{"formula": "film of NaI(110) on YPtSb(110), fit 3", "xc": "r2SCAN+rVV10 with HSE06 band edges", "valence band step from the substrate to the film [eV]": -3.43, "conduction band step from the substrate to the film [eV]": 0.399}